Computed values

## PbSnSTe (C2/m), +1% uniaxial strain along [010]
revTPSS results
remark: doubtful: the gap is so narrow that the bands may be crossed or inverted
computed direct band gap: 0.152 eV